Calculated properties

Q: What does harmonic transition-state theory on rev-vdW-DF2 give for the reaction (Cp)* → cyclo[CCHCHCHCH]* + H* on Al-terminated RuAl(100) (remark: this method missed its lab check on barriers)?
A: The log10 k_f(200 °C) in s⁻¹ is -3.7, the log10 k_f(300 °C) in s⁻¹ is -0.9, the log10 k_f(400 °C) in s⁻¹ is 1.0 and the log10(k_rev/s⁻¹) at 300 °C, per site at unit coverages is 2.1.

Task: estimate the PBE0-D3(BJ)/SMD//B3LYP-D4 result for Si–Sn bond cleavage in SiF3-SnH3 (a cluster model of SiGeSn) by OH⁻ in aqueous solution (microsolvated by 3 extra waters, 1 mol/L etchant, associative route) (remark: this method missed its lab check; in ωB97M-V/SMD it lies below a neighboring minimum, so is no barrier from that side).
Answer: relative Gibbs energy of TS4 (hydrogen transfer, 25 °C, separated reactants taken as zero) -67.8 kJ/mol

Q: What does rev-vdW-DF2 give for the reaction Al(C2H5)Cl* → AlCl* + C2H5* on Al/Co-terminated CoAl(110)?
A: The d(Al–C) at the transition state for the bond being cleaved is 2.39 Å, the TS imaginary mode frequency with a frozen slab (absolute value) is 71 cm^-1, the total net Bader charge of the adsorbed species in the TS geometry is 0.47 e and the ZPE correction to the forward barrier is -0.02 eV.

Q: What does DFT-PBEsol give for a free-standing (100) nanofilm (thickness 1.18 nm) of Pt [Fm-3m, No. 225] (6-atomic-layer-thick film)?
A: The electronic density of states at the Fermi energy, N(E_F) is 2.00 states/(eV atom).

Q: What does CCSD(T)//ωB97X-D3(BJ) give for the removal of one bromine atom from an isolated NH2Br molecule to leave NH2 (remark: not checked against measurements)?
A: The BDE(0 K) is 2.11 eV.

Task: estimate the r²SCAN molecular dynamics result for the recoil ejection of SiCl from the surface of silicon (100)-(2×1) with coadsorbed OH and H (one of each per dimer, non-alternating along the row) after replacement of OH with chlorine to a coverage of 3.4 × 10¹⁴ atoms/cm² (SiCl with 3 Si-Si bonds to the surface given 10.19 eV of translational energy straight out along the normal, its Si starting 1.95 Å under the highest atom, single run in a 1.18 nm² cell at 0 K).
Answer: increase in potential energy at t = 9.44 fs 0.97 eV, increase in potential energy at t = 19.54 fs 2.86 eV, increase in potential energy at t = 32.53 fs 4.93 eV, increase in potential energy at t = 47.57 fs 6.16 eV, increase in potential energy at t = 65.17 fs 6.93 eV and increase in potential energy at t = 84.97 fs 7.21 eV

Task: estimate the transition-state theory on HSE06-D3(BJ)//r²SCAN+rVV10 result for the reaction AcOH → OAc* + H* (by O-H scission; AcOH = acetic acid) on amorphous TiO2 surface with an OH density of 4.1 nm⁻² (supercell area 1.46 nm², p_gas = 10 Pa) (remark: r2SCAN+rVV10 missed its lab check on sticking probabilities; one patch of a glass that a learned potential made; with estimated vibrations).
Answer: common logarithm of the forward reaction rate coefficient (per second, from the adsorbed state) at 250 °C 10.4

Q: What does HSE06 on r²SCAN geometries give for an In atom (bonded to 5 O; 3.81 Å from the defect) at interstitial H (charge -1; as H on metal; nearest metals In at 1.9 Å, In at 2.0 Å, Ga at 3.2 Å, Ga at 3.3 Å and In at 3.3 Å) in amorphous 2:1:1 indium-gallium-zinc oxide (remark: such values missed their lab check, which had only other elements; a learned potential made the glass; usually not the lowest form at this charge)?
A: The ¹¹⁵In nuclear quadrupole coupling constant (C_Q) is 215 MHz.

Task: estimate the PBEsol ΔSCF on r²SCAN geometries result for the V_N-Ti_Si associate in β-Si3N4 (charge -1, on the N site with 3 Si at 1.73 Å, atom: Si with 3 N at 1.78 to 1.81 Å, 1.6 Å from the defect) (remark: such values missed their lab check; the frozen core may make Si's shifts 10 to 20% too large).
Answer: Si 2p core-level shift relative to the perfect crystal -1.60 eV

Q: What does TASK give for a near-interface H interstitial at Al2O3 on Al0.25Ga0.75N(0001) (5.0 Å into the Al0.25Ga0.75N from interface 2, the N face, (000-1), of Al0.25Ga0.75N against Al2O3, bonded to 1 Ga + 1 N at charge +1, bonded to 1 Al + 2 Ga at charge -1) (remark: one site in one model; shallow levels aren't counted)?
A: The q(E_F = E_VBM), Al0.25Ga0.75N is 1 e and the lowest-energy charge state with the Fermi level at the Al0.25Ga0.75N CBM is -1 e.

Q: What does DFT-r2SCAN give for a Ga dangling bond (backed by two As and one O) with added H near the interface of Al2O3 on Ga-terminated GaAs(001) (depth 0.7 Å in GaAs from interface 1, upper cation-terminated GaAs(001)/Al2O3 interface) (remark: one site in one model; shallow levels aren't counted; a lower structure may be missing)?
A: The defect charge q stable over the whole GaAs bandgap is 0.00 e.

Task: estimate the r²SCAN+rVV10 result for the reaction Br* + H* → HBr(g) (recombinative desorption) at two bonded surface atoms (Si-Br and C-H) on otherwise H-covered 4H-SiC(11-20) (1.07 nm² cell) (remark: this method missed its lab check on barriers; the saddle may be that of another motion).
Answer: activation energy E_a 3.71 eV, reverse reaction barrier relative to the adsorbed product state 0.06 eV and energetic span δE, max(E_j − E_i) with state j after state i, desorption included 4.02 eV

Task: estimate the r²SCAN+rVV10 result for an In atom (bonded to 2 C and Cl) of gaseous chlorodimethylindium (InMe2Cl) (free molecule).
Answer: In–C bond length 2.14 Å and In–Cl bond length 2.38 Å

Q: What does scalar-relativistic Hartree-Fock give for an isolated pair of neutral Ar and Bi atoms (lowest electronic state found, head-on collision, by centre-of-mass energy) (remark: not checked against measurements; lacks spin-orbit coupling, which matters here)?
A: The internuclear separation at closest approach for E = 1 eV is 2.820 Å, the internuclear separation at closest approach for E = 3 eV is 2.394 Å, the internuclear separation at closest approach for E = 10 eV is 1.874 Å, the internuclear separation at closest approach for E = 30 eV is 1.532 Å and the internuclear separation at closest approach for E = 100 eV is 1.186 Å.

Q: What does transition-state theory on HSE06-D3(BJ)//r²SCAN+rVV10 give for bis(tert-butylimido)bis(dimethylamido)molybdenum adsorbed on a full inhibitor layer of bis(dimethylamino)dimethylsilane (bound by SiMe2(NMe2)2 + H* → SiC4H12N* + C2H7N; 2.1 per nm²), less one molecule per cell, on amorphous SiO2 with 4.1 OH per nm² (1.45 nm² cell) (remark: not checked against measurements; one patch of a glass that a learned potential made; the reference layer relaxed to a lower form; the slab has a lower form; with estimated vibrations)?
A: The activation energy of non-dissociative desorption at 250 °C (Arrhenius) is 0.88 eV, the common logarithm of k_des in s⁻¹ for the molecularly adsorbed species leaving intact at 150 °C is 9.2, the common logarithm of k_des in s⁻¹ for the molecularly adsorbed species leaving intact at 250 °C is 11.2 and the common logarithm of k_des in s⁻¹ for the molecularly adsorbed species leaving intact at 350 °C is 12.5.

Task: estimate the rev-vdW-DF2//r²SCAN+rVV10 result for the reaction Ru(EtCp)2 → C14H17Ru* + H* (by C-H scission, on the surface's metal atoms; Ru(EtCp)2 = bis(ethylcyclopentadienyl)ruthenium) at a full inhibitor layer of methanethiol (bound by MeSH → CH3S* + ½ H2; 6.2 per nm²), less one molecule per cell, on bare TiN(100) (1.78 nm² cell) (remark: not checked against measurements).
Answer: adsorbed-product state energy with respect to the isolated reactants 1.64 eV

Task: estimate the PBEsol on r²SCAN+rVV10 geometries result for a P4mm KNbO3(001) slab between two SrO-terminated SrIrO3(001) electrodes held at the same potential (17 cation-containing layers, NbO2 facing the electrodes, cubic SrIrO3 perovskite strained into registry with the film, atomically abrupt, monodomain) (remark: the same calculation in HSE06 missed its lab check; sensitive to the k-mesh; carriers spilled into the film in r2SCAN+rVV10, so barriers and fields reflect a pinned band edge, not the interface).
Answer: Schottky barrier for electrons Φ_Bn (P away from the contact) -0.03 eV, n-type SBH (polarization into the interface) -0.50 eV, p-type SBH (polarization away from the interface) 1.58 eV and hole barrier Φ_h at the interface with positive bound polarization charge 2.04 eV

Task: estimate the rev-vdW-DF2 result for SiFI3* → SiI3* + F* on the Si-terminated C54-TiSi2(111) surface (remark: not checked against measurements).
Answer: ΔE_r (each adsorbed species calculated separately) -0.73 eV

Task: estimate the DFT-r2SCAN result for substitutional N on the O site in amorphous In-Ga-O (In:Ga = 2:1) (charge +1, as N bonded to an O, with O bonded to Ga at 2.05 Å, In at 2.25 Å, and N bonded to Ga at 1.90 Å, In at 2.13 Å, In at 2.17 Å) (remark: a learned potential made the glass).
Answer: R_O-N 1.471 Å, harmonic frequency of the defect's highest localized mode with the host clamped 881 cm^-1, AIM charge q(O) of that atom -0.88 e and AIM charge q(N) of that atom -0.89 e

Task: estimate the DFT-r2SCAN result for an O atom (bonded to 2 In and 1 Ga; 3.59 Å from the defect) at interstitial H (charge -1; as H on metal; nearest metals In at 1.8 Å, In at 2.0 Å, Ga at 2.8 Å, In at 3.0 Å and In at 3.6 Å) in indium gallium oxide (amorphous, 1 In per 2 Ga) (remark: such values missed their lab check; a learned potential made the glass; usually not the lowest form at this charge; includes a lasting rearrangement of the glass).
Answer: ¹⁷O NMR quadrupolar coupling parameter C_Q 4.93 MHz and η_Q 0.25

Q: What does ωB97M-V//ωB97X-D3(BJ) give for the gas-phase dissociation GeFBr2⁺ → GeBr2⁺ + F (remark: not checked against measurements)?
A: The dissociation energy at 0 K is 4.31 eV.

Task: estimate the HSE06 + Boltzmann transport with a constant mean free path result for MgRuSn4 [I4/mcm, No. 140] (after r2SCAN structural relaxation) (remark: not checked against measurements).
Answer: orbital MR (B ⊥ I, Bλ = 100 T nm, three-axis average) 4.8 %, orbital MR (B ⊥ I, Bλ = 1000 T nm, three-axis average) 130 %, longitudinal orbital magnetoresistance Δρ/ρ at Bℓ = 100 T nm, averaged over three axes 1.8 % and longitudinal orbital magnetoresistance Δρ/ρ at Bℓ = 1000 T nm, averaged over three axes 20 %

Q: What does ωB97M-V without VV10//ωB97X-D3(BJ) give for gaseous GeMe3(NEt2) (name: (diethylamino)trimethylgermane) (remark: not checked against measurements)?
A: The mean static electronic polarisability is 18.9 Å3.

Q: What does CCSD(T)//ωB97X-D3(BJ) give for the formation of Mo(OH)2F4 from MoOF4 and H2O via gas-phase addition (remark: not checked against measurements)?
A: The molar reaction enthalpy Δ_rH at T = 298 K is 61.7 kJ/mol.

Task: estimate the CCSD(T)//ωB97X-D3(BJ) result for the removal of one chlorine atom from an isolated TiF2Cl molecule to leave TiF2 (remark: not checked against measurements).
Answer: BDE(0 K) 4.88 eV

Task: estimate the PBEsol + Boltzmann transport with a constant relaxation time result for Re2C [P63/mmc] (r2SCAN structure) (remark: the same calculation in r2SCAN missed its lab check on Hall coefficients for a constant mean free path; so anisotropic that a polycrystal's value can lie far from the mean).
Answer: low-field Hall coefficient R_0 for H ∥ a at T = 295 K 0.779 ×10⁻¹⁰ m³/C, low-field ordinary Hall coefficient R_H at 295 K for B ∥ c -2.04 ×10⁻¹⁰ m³/C and direction-averaged ordinary low-field Hall coefficient R_H at 295 K (negative for electrons) -0.161 ×10⁻¹⁰ m³/C

Task: estimate the r²SCAN-D4//ωB97X-D3(BJ) result for the gas-phase dissociative electron attachment e⁻ + In(tBu)2 → In(tBu)⁻ + tBu (remark: not checked against measurements).
Answer: 0 K thermochemical limit for the reaction 0.17 eV

Task: estimate the ωB97M-V//r²SCAN+rVV10 result for the reaction O-H* + Ru(tmm)(CO)3 → O-Ru(CO)3(tmm·H)* (Ru(tmm)(CO)3 = tricarbonyl(trimethylenemethane)ruthenium) at a full inhibitor layer of butylphosphonic acid (bound by BuPO3H2 + OH* → PC4H10O3* + H2O; 4.5 per nm²), less one molecule per cell, on hydroxylated ZrO2(-111) in the monoclinic phase, with 4.5 bridging OH/nm² (1.33 nm² of surface per supercell) (remark: not checked against measurements; the reference layer relaxed to a lower form).
Answer: adsorbed-product state energy with respect to the isolated reactants 1.68 eV

Task: estimate the rev-vdW-DF2//r²SCAN+rVV10 result for the reaction HBpin → C6H12BO2* + H* (by C-H scission; HBpin = pinacolborane) on bare Cu(111) slab (0.88 nm² of surface per supercell) (remark: not checked against measurements).
Answer: adsorbed-product state energy with respect to the isolated reactants 0.39 eV

Q: What does optB88-vdW//rev-vdW-DF2 give for breakdown of CH3N(CH)CH already adsorbed on iridium (111) into CH3NCH* and CH* (remark: not checked against measurements)?
A: The ΔE_r (each adsorbed species calculated separately) is -0.56 eV.

Q: What does ωB97M-V/C-PCM//B3LYP-D4 give for the aqueous cleavage of the Si-N bond of Si(NH2)2(OH)-NHSiH3 (a cluster model of silicon nitride) by NH2OH (by its O) (microsolvated by 3 extra waters, 1 mol/L etchant, associative route) (remark: this method missed its lab check)?
A: The free energy of the pre-reaction complex with respect to the isolated reactants at 25 °C is 27.0 kJ/mol, the G(TS1) − G(separated reactants) for Si–O formation at 25 °C is 80.1 kJ/mol, the Gibbs free energy at 25 °C of adduct intermediate Int1 referenced to the infinitely separated reactants is 37.6 kJ/mol, the Gibbs free energy of the second intermediate (adduct) relative to the separated reactants at 25 °C is 8.2 kJ/mol, the ΔG‡ of TS3 (step with 2 H transfers) with respect to the separated reactants at 25 °C is 72.2 kJ/mol and the Gibbs free energy of the third intermediate (adduct) relative to the separated reactants at 25 °C is 45.2 kJ/mol.

Q: What does r²SCAN with semicore states give for a Ga atom (bonded to 4 O at 1.88 to 1.89 Å) in amorphous Ga-Zn oxide (Ga:Zn = 1:1) (defect-free, quenched sample 1) (remark: such values missed their lab check; a learned potential made the glass)?
A: The ⁷¹Ga quadrupolar coupling constant C_Q is 14.1 MHz.